Simulation summary

compound; space group; system; theory; remark; CBM effective mass [m_0]
GeHfIn₄O₁₄Si₂; Cm; -; rSCAN; -; 0.36
hafnium zirconate; Pc; (001)-plane biaxial strain: -0.5%; GGA-PBEsol; doubtful; 2.01
rhombohedral germanium(II) telluride; -; (11-20)-plane biaxial strain: +1.6%; GGA-PBE; -; 0.30
Ge₂SSe; Pmn2₁; -; rev-vdW-DF2; -; 0.27